Formula	Symmetry	Functional	Remark	Result
Sc2ErLi3Se6	C2/m	HSE06 hybrid DFT	4f levels left out	calculated electronic band gap 2.2 eV
Sn2IrNi	Pmma	r2SCAN meta-GGA	-	number of electrons in occupied 5p states per Sn atom 2.6; centre of gravity of the occupied Sn 5p states with respect to the Fermi energy -3.47 eV
PtCuRbSe3	P2_1/m	r2SCAN+rVV10	-	ε2^inter(3 eV) 6.9; ε2^inter(5 eV) 5.9
GdReH9	P63/mmc	r2SCAN meta-GGA	-	nearest-neighbour bond length d(Re–H) 1.70 Å; nearest-neighbour bond length d(Gd–H) 2.39 Å
CaCrCuAs2	I-4m2	r2SCAN meta-GGA	-	electric field gradient Vzz at As -6.54 ×10²¹ V/m²; EFG asymmetry parameter η at the As site 0.19; magnitude of e²qQ/h at the As site 49.2 MHz; highest NQR transition frequency for As 24.7 MHz
Pd2Mg9Y3	Immm	r2SCAN meta-GGA	-	color coordinate L* 81; CIE a* 5; b* value 3; chroma C* 6
Zn2Au2ZrMg	P-3m1	r2SCAN meta-GGA	-	electric field gradient Vzz at Mg -1.81 ×10²¹ V/m²; EFG asymmetry parameter η at the Mg site 0.00; magnitude of e²qQ/h at the Mg site 8.72 MHz; highest NQR transition frequency for Mg 2.62 MHz; electric field gradient Vzz at Zr -4.72 ×10²¹ V/m²; EFG asymmetry parameter η at the Zr site 0.00
BiZn12	I4/mmm	r2SCAN meta-GGA	-	hyperbolic bandwidth 0.00 eV; mean imaginary dielectric constant ε₂ due to interband transitions at wavelengths of 800 to 2500 nm 115
BiCa4S2	Cmcm	r2SCAN+rVV10	-	magnitude of e²qQ/h at the S site 2.90 MHz; highest NQR transition frequency for S 1.47 MHz
CaCo2Ga5	Immm	r2SCAN meta-GGA	-	number of electrons in occupied 3d states per Co atom 8.0; centre of gravity of the occupied Co 3d states with respect to the Fermi energy -1.49 eV; number of electrons in occupied 4s states per Ga atom 1.1; centre of gravity of the occupied Ga 4s states with respect to the Fermi energy -6.39 eV; number of electrons in occupied 4p states per Ga atom 2.2; centre of gravity of the occupied Ga 4p states with respect to the Fermi energy -3.50 eV
BiSn5Au4	Immm	r2SCAN meta-GGA	-	density of states at the Fermi energy 0.45 per eV per atom
IrPtZnO6	P-31c	r2SCAN meta-GGA	-	Pugh ratio (K/G) 2.62; vl 4.94 km s⁻¹; sound velocity vT (shear mode) 2.48 km s⁻¹; vm 2.78 km s⁻¹; Debye temperature 372 K; κ_min 1.1 W/m·K
Zn4CoY5	P4/mmm	r2SCAN meta-GGA	-	⟨V_Bader⟩(Y) 17.3 Å3; ⟨V_Bader⟩(Co) 25.4 Å3; ⟨V_Bader⟩(Zn) 27.2 Å3
CrTiS3	R-3	r2SCAN meta-GGA	-	density of states at the Fermi energy 0.23 per eV per atom
C6H12Cl6N8O2P6	P-1	r2SCAN + SOC	-	spin splitting of the valence band 0.00 meV; α (VB spin splitting) 0.00 eV Å; energy separation of the spin-split conduction bands 0.00 meV; coefficient α of the linear-in-k spin splitting in the conduction band 0.00 eV Å
C20H26N4	P-1	r2SCAN+rVV10	-	elastic tensor component C11 22.2 GPa; elastic tensor component C12 9.9 GPa; elastic tensor component C13 11.1 GPa; elastic tensor component C22 17.7 GPa; elastic tensor component C23 6.9 GPa; elastic tensor component C33 22.5 GPa